At the rev-vdW-DF2 level, GaB3N2Sb2 in R3m shows a volume of 13.9 Å³/atom.
According to DFT-PBEsol, RhCo₆ in Cmcm, #63 has a volume of 11.6 Å³/atom.
At the MACE-MPA-0 (machine-learned potential) level, VW₄GeSi₉ in I4mm, #107 shows a volume of 13.6 Å³/atom.
At the EAM (force field) level, PtCu5Al2 in R-3m (at 2 GPa) shows a volume of 12.7 Å³/atom.